ωB97X-D3(BJ) run on gas-phase abstraction Pt(MeCp)(CH3)3 + NH2 → Pt(MeCp)(CH2)(CH3)2 + NH3 finished: first product's Hirshfeld charge on platinum = 0.49 e, d(N–H) of the new bond in the second product = 1.01 Å, Mayer bond order of the new N-H bond in the second product = 1.00, net charge on N in the second product from Hirshfeld population analysis = -0.33 e